First-principles data

Li16Ta2N8O (space group No. 148), biaxial ε∥ = +0.75%, (0001) plane by GGA-PBE -> electron band mass 0.80 m₀
Ca2NH (space group P-6m2), at 6 GPa by DFT-LDA -> electron band mass 5.13 m₀